Calculated properties

Within HSE06 on r2SCAN+rVV10 geometries, tetragonal (P42/nmc) HfO2 with Y on 12.5% of the cation sites and compensating vacancies on 3.12% of the O sites, with the dopants filling adjacent cation planes in turn, normal to the polar phase's b axis (stress-free, Hf28Y4O62 cell) (remark: the same calculation in r2SCAN+rVV10 missed its lab check; the tetragonal cell is distorted, and is tetragonal only on average) is found to have an energy relative to the polar orthorhombic Pca2_1 phase of -3.4 meV per formula unit.

the P21/c monoclinic phase of ZrO<sub>2</sub> with Sr dopants on 6.25% of cation sites and Mo co-dopants on 6.25% (stress-free, one quasi-random Zr28Sr2Mo2O64 cell) was studied in r2SCAN+rVV10 (remark: not checked against measurements), where its energy relative to the polar orthorhombic Pca2_1 phase equals -12.9 meV per formula unit.